Computed values

HSE06 run on H interstitial close to the Si(001)/Si3N4 interface, 0.2 Å into the Si from interface 2, bonded to 1 N at charge +1, bonded to 1 Si at charge -1 (remark: one site in one model; one charge is only metastable; includes a wider rearrangement of the stack; its depth differs with its charge; this method missed its lab check; includes rebonding) finished: offset ΔQ of the potential energy minima in the configuration coordinate diagram, +1/-1 = 10.2 amu^½ Å
r2SCAN-D4//PBE0-D3(BJ) run on gas-phase reaction InCl3(NMe3) → InCl3 + NMe3 (remark: this method missed its lab check) finished: BDE_298 = 147.2 kJ mol⁻¹
r2SCAN+rVV10//rev-vdW-DF2 run on RuO(Me-amd)* → Ru(Me-amd)* + O* on Ru(0001), Me-amd: N,N'-dimethylacetamidinate (remark: this method puts whole depositions too far uphill) finished: reaction energy for separately adsorbed reactants and products = -0.24 eV
DD-PBE0 run on a-In-Ga-Zn-O (In:Ga:Zn = 1:1:4) containing an H_i defect (remark: a learned potential made the glass; not checked against measurements; only 11 of 24 sites gave a value; in r2SCAN it would probably ionise first at some sites; a larger cell would probably lower r2SCAN's barrier at most sites) finished: standard deviation across sites of the minimum activation energy for a single hop of H from a metal to a hydroxyl, in the -1 charge state = 0.24 eV
PBE0-D3(BJ) on r2SCAN+rVV10 geometries run on amorphous SiO2, reaction Si-O + HCl → Si-Cl + H-O of one molecule with one Si-O bond, mean over 3 typical bonds (remark: the same calculation in r2SCAN+rVV10 missed its lab check on reaction energies; a learned potential made the glass; at some sites the attacked bond doesn't fully break) finished: ΔE_rxn (vs. free molecule + empty glass, negative = favourable) = 1.15 eV
HISS run on O-O dimer formed by self-trapped holes (peroxide, defect charge +2) in a-InGaZnO4 prepared at a cooling rate of 3 K/ps, in a few-Å radius around an O site at the VB edge, original nearest neighbors Zn 1.86 Å, In 2.03 Å, In 2.10 Å (remark: a learned potential made the glass; not checked against measurements, and a related check on crystals missed; one site in one model) finished: (2+/0) thermodynamic transition level below the conduction band edge = 1.91 eV, (2+/0) thermodynamic transition level above the valence band edge = 1.59 eV
ωB97M-V/SMD//B3LYP-D4 with 12 explicit outer waters run on monoanion [Cu(C2H3O2)2]⁻ in water solution, linear, singlet, ligand bound by 2 carboxyl O; ligand, in any protonation state: acetate finished: total IAO charge on the outer water molecules = -0.37 e
ωB97M-V//ωB97X-D3(BJ) run on ion-pair production in the gas phase (e + SbH2(NCO) → SbH2⁺ + NCO⁻ + e) (remark: not checked against measurements) finished: 0 K thermochemical threshold energy = 8.28 eV
ωB97M-V//ωB97X-D3(BJ) run on gaseous StBu, name: tert-butanethiyl radical (remark: not checked against measurements) finished: VIE = 8.82 eV, adiabatic ionization potential with rearrangement of the cation = 6.30 eV, vertical electron affinity (VEA) = 1.96 eV, vertical electron detachment energy of the anion = 2.08 eV
ωB97M-V//r2SCAN+rVV10 run on a-AlOF, reaction Al(TMEDA)* + 3 F* → Al vacancy + AlF3(TMEDA)(g) (TMEDA = tetramethylethylenediamine) at a top Al atom (originally bonded to 4 F and 2 O), for a reconstructed variant of the surface, lateral cell area 1.39 nm² (remark: not checked against measurements; a state may be metastable; one site of one small amorphous model) finished: etch product desorption energy = 4.94 eV
r2SCAN+rVV10 run on adsorbed H2O2 on the clean p(2×2)-reconstructed Si0.5Ge0.5(100) surface with buckled dimers, molecular adsorbate, areal density 0.82 nm⁻² (remark: one random arrangement of the alloy; at best metastable, as a reacted form is lower in r2SCAN+rVV10) finished: distortion energy of the surface on adsorption = 0.15 eV, distortion energy of the adsorbate, E_dist,ads = 0.07 eV, adsorbate-slab interaction energy, excluding deformation energies = -1.21 eV, Ec^nl contribution to E_ads = -0.14 eV, ZPE change on adsorption = 0.04 eV, top harmonic vibrational wavenumber of the adsorbate = 3270 cm⁻¹
rev-vdW-DF2 run on adsorbed C2H4 on the Si termination of C49-TiSi2(021) (indexed with a < c < b) (remark: this method missed its lab check) finished: energy of adsorption (negative = exothermic) = -1.18 eV, formation energy w.r.t. CH4(g) + H2(g) = 1.17 eV
optB88-vdW//rev-vdW-DF2 run on surface step CH2CCHCCH* + O* → CHCCHCCH* + OH* on the (321) face of molybdenum (remark: the same calculation in rev-vdW-DF2 missed its lab check) finished: ETS − EIS, with the reactants adsorbed separately as the initial state = 1.14 eV
r2SCAN run on Cl substituting for Si at the coincidence interface of Si-terminated CoSi2(111) with N-terminated wurtzite AlN(000-1), substitution at the most compressed Si site, coverage one solute per 1.10 nm², 9 and 13 surface cells matched, relative rotation 13.9°, AlN strained 0.7% and 0.7% (remark: not checked against measurements; an idealized interface, with no sites tried inside the AlN; may not be fully relaxed) finished: segregation energy from substitutional solution in the CoSi2 bulk (negative when the solute is bound) = -0.18 eV
ωB97M-V without VV10//ωB97X-D3(BJ) run on gaseous YBr, name: yttrium monobromide (remark: not checked against measurements) finished: static isotropic electronic polarizability α_iso = 20.4 Å³
DD-r2SCAN + one-dimensional multiphonon theory with HSE06 coupling run on monoclinic hafnia (space group P21/c), point defect Lu_Hf, total spin moment of 2 μB in the +1 charge state and 1 μB in the 0 charge state (remark: the same atoms are lower as another defect; the host also self-traps holes; from an extrapolated curve; near or past the s-wave limit, so it only shows fast capture; such values missed their lab check badly, and real capture can be far faster) finished: direct MPE hole capture cross section at 300 K (initial charge 0) = 1.4e-14 cm²
r2SCAN with HSE06 band edges run on beta-silicon carbide, point defect La_Si (remark: a lower state may be missing; a further charge may be stable; this method missed its lab check) finished: max. stable charge state q = 1 e
one-shot HSE06 on r2SCAN+rVV10 orbitals and geometries run on a free-standing (001) film of 6 cation layers cut from tetragonal (P42/nmc) ZrO2, indexed on a 3.6 × 3.6 × 5.2 Å cell, at +1.5% biaxial strain, bare (remark: not checked against measurements; it may have no barrier to the lower form; only metastable; the k-mesh can miss a band edge) finished: mean electron affinity χ of the two faces, referenced to the bulk conduction band minimum = 3.09 eV
r2SCAN run on ordered Hf0.5Zr0.5O2 (space group Pc), hydrogen hopping between interstitial positions, an ordered alloy, path: the lowest for long-range travel within one plane, charge +1 (remark: a rival form or path lies close; not checked against measurements) finished: energy barrier to migration with the cell volume changed hydrostatically by -1.5% = 0.851 eV, energy barrier to migration with the cell volume changed hydrostatically by +1.5% = 0.826 eV, activation energy for migration under -2% biaxial strain in the (001) plane = 0.913 eV, activation energy for migration under +2% biaxial strain in the (001) plane = 0.732 eV, activation energy for migration with uniaxial stress along [100] giving -1% strain = 0.859 eV, activation energy for migration with uniaxial stress along [100] giving +1% strain = 0.817 eV
PBEsol run on a CuInP2S6-type monolayer of CuInP2Se6 at the transition state of uniform reversal with its dipole opposite to the polar form's, the polar form is taken with its dipole pointing up, in an applied vertical field D/ε0, positive upward, atoms held fixed (remark: not checked against measurements) finished: energy relative to its polar form at 2 V/nm = 77.85 meV per 10-atom cell
r2SCAN run on the Σ33 (225)[1-10] symmetric tilt grain boundary in CsCl-type IrAl finished: largest interstitial void radius, measured to the nearest nucleus = 2.14 Å
transition-state theory on r2SCAN+rVV10 run on hydrogenated a-SiCN containing 39 atom % H (Si36N22C28H54 supercell), reaction Si-C + NH3 → Si-NH2 + H-C of one molecule with one Si-C bond, single typical site: bond length 1.85 Å, Si under attack with 1 N and 3 C neighbors, departing C with 1 H and 3 Si neighbors and angles to the bond of 104°, 111° and 116° (remark: not checked against measurements; the glass is a bond-switching model; no tunnelling or back reaction) finished: log₁₀(k0/s⁻¹) at 900 °C, with the zero-point term absorbed into the prefactor k0 = 9.7
transition-state theory on PBE0-D3(BJ) run on gas-phase reaction Hf(NMe2)3(NEtMe) → HfH(NMe2)3 + MeN=CHMe (remark: not checked against measurements; the saddle lies below the separated products) finished: log10(k∞/s⁻¹) at 200 °C = -5.9, log10(k∞/s⁻¹) at 300 °C = -2.6, log10(k∞/s⁻¹) at 400 °C = -0.2
ωB97M-V/SMD//B3LYP-D4 run on aqueous In(OH)2(H2O)-OIn(OH)2(H2O) + HF reaction (In–O cleavage, In2O3 cluster model), extra explicit waters: 3, etchant: 1 M, path: new group binds to the metal first (remark: this method missed its lab check; includes the metal's uptake of water; the metal may hold too few waters; forms with a further bridge, which can be much lower, were left out) finished: electronic energy of the pre-reaction complex with respect to the separated reactants = -136.5 kJ mol⁻¹, electronic energy of the In–F bond-forming first transition state with respect to the separated reactants = -105.4 kJ mol⁻¹, electronic energy of the pre-cleavage intermediate bearing a new non-water ligand on the metal, referenced to the free reactants = -150.7 kJ mol⁻¹, ΔE_elec of the In–O bond-breaking transition state TS2 vs. separated reactants = -97.9 kJ mol⁻¹, product complex (PC) electronic energy relative to infinitely separated reactants = -105.2 kJ mol⁻¹
r2SCAN+rVV10 run on Si(111), with one Cl on each top Si atom, after replacing 0.9 Cl per nm² by F, 1.15 nm² cell finished: ⟨q_Bader⟩, added F, CN_Si = 1 = -0.87 e, average F-Si distance for added F with 1 bonded Si neighbors = 1.604 Å
BEEF-vdW on rescaled rev-vdW-DF2 geometries run on P in place of one Si atom 6.1 Å below the Si-terminated CoSi2(111) surface (remark: the same calculation in rev-vdW-DF2 missed its lab check on pure metals; the thin clean slab is slightly more stable with its upper planes slid) finished: ΔE for host + PH3(g) → host with P in place of one Si + 3/2 H2(g) + Si(s) = -0.05 eV
PBEsol run on NbN (space group Fm-3m), in tension along [100], other stresses relaxed (remark: the same calculation in r2SCAN missed its lab check; in r2SCAN the structure is unstable, or nearly so, even before it's strained; earlier instabilities weren't tested) finished: theoretical tensile strength, taken at the first true-stress peak = 31.9 GPa
ωB97X-D3(BJ) run on gaseous Mo(CO)4(SMe2)⁻, doublet, anion of: tetracarbonyl(dimethyl sulfide)molybdenum finished: zero point energy (ZPE) = 3.006 eV
PBEsol + dilute-defect thermodynamics run on Al3Li (space group Pm-3m), point defect Vac_Li (remark: the same calculation in r2SCAN missed its lab check on diffusion in compounds) finished: effective formation energy at 300 °C in the stoichiometric crystal = 0.66 eV, apparent activation energy of defect formation at 300 °C for a 0.2 at.% Al excess = 0.62 eV, apparent activation energy of defect formation at 300 °C for a 0.2 at.% Li excess = 0.71 eV
ωB97M-V//ωB97X-D3(BJ) run on the gas-phase dissociation RuI(CO)4⁺ → RuI(CO)3⁺ + CO (remark: not checked against measurements) finished: energy of dissociation at 0 K = 1.48 eV
scalar-relativistic MP2 run on two-atom system of uncharged Ti and Se in free space, different orbitals for different spins, lowest state found (remark: unlike r2SCAN's) finished: net number of unpaired electrons at 1.4 Å = 0.00, net number of unpaired electrons at 1.5 Å = 0.00, net number of unpaired electrons at 1.6 Å = 0.00, net number of unpaired electrons at 1.8 Å = 0.00
transition-state theory on RPBE//r2SCAN+rVV10 run on Cl/Ge(111), reaction SiH2Cl2(g) + Cl* → H* + SiHCl3(g) (exchange with a surface group; the two bonds swap partners) at a surface Ge atom, slab model with a 1.25 nm² lateral cell (remark: not checked against measurements) finished: log10 of the gas-surface reaction rate in s⁻¹ per free site at a reactant gas pressure of 1 Torr and 300 °C = -21.5, log10 of the gas-surface reaction rate in s⁻¹ per free site at a reactant gas pressure of 1 Torr and 400 °C = -18.2, log10 of the gas-surface reaction rate in s⁻¹ per free site at a reactant gas pressure of 1 Torr and 500 °C = -15.6